Computed values

According to r²SCAN, Cu3 Pd2 Y2(001) surface (C2/m, No. 12) (t_film = 11.8 Å) has a mean distance to the closest neighbouring atom of 2.611 Å, an extent of the slab's atomic coordinates along the surface normal of 10.81 Å and a shortest interatomic distance d_min of 2.411 Å.